Simulation summary

Compound  Space group  System  Functional  Remark  Total spin moment per cell [Bohr magnetons]  Largest single-site spin moment (m<sub>max</sub>) [Bohr magnetons]
Hf2ZrGeO8  I-42m  neutral F interstitial, 24-atom cell  LDA  -  0.931  0.166
Fr2LaAgBr6  Fm-3m  Se substituting for Br, 1 in 18  r2SCAN  -  1  0.341
Sr<sub>2</sub>SnO<sub>4</sub>  Cmce  Ag<sub>Sr</sub> defect, 1 out of 8  r²SCAN+D3(BJ)  -  1  0.345
SnPtS<sub>4</sub>  P3m1  P<sub>S</sub> defect (site 2 of 4), 1 out of 16  vdW-DF-cx  doubtful: the moment doesn't fit the electron count, so bands are partly filled on this k-mesh  0.880  0.265